Computed values

Tb5GeTe5 (C2/m), (0 1 0) surface plane
functional: RPBE
adsorption energy of OH by RPBE: -1.13 eV
adsorption energy of OOH by RPBE: 2.31 eV
adsorption energy of OH less that of OOH by RPBE: -3.442 eV

ScRhGe (Pnma)
functional: r2SCAN+rVV10
net magnetic moment: 0.0 μB/atom

α-Na2CO3, (10-10) surface plane
functional: r2SCAN+rVV10
remark: perhaps lowered by a distortion
surface energy: 0.6 J/m2

Hf2CuAl3 (R-3m)
functional: r2SCAN
density: 8.48 g/cm³
energy above competing phases: -25 meV/atom
cohesive energy: 5.10 eV/atom
states at Fermi level: 0.58 per eV per atom

LiPr3Rh3 (Cmcm)
functional: r2SCAN
density: 7.96 g/cm³
energy above competing phases: 10 meV/atom
states at Fermi level: 0.66 per eV per atom

Au3GaAl2 (P21/m), (11-1) surface
functional: r2SCAN
remark: on (11−1), N next to Al, H to Au
barrier to splitting adsorbed NH3 in r2SCAN: 1.20 eV
barrier to splitting gaseous NH3 in r2SCAN: 0.01 eV
transition-state energy for splitting NH3 in r2SCAN: 0.015 eV

GaSb, (1 1 0) surface plane
functional: RPBE
remark: relaxed again to a volume 9% larger than its try's
adsorption energy of CO by RPBE: -0.10 eV
adsorption energy of COOH by RPBE: 0.35 eV
adsorption energy of CO less that of COOH by RPBE: -0.45 eV

PdHf14ZrO32 (P1), (0 1 -2) surface plane
functional: r2SCAN
surface energy: 1.5 J/m2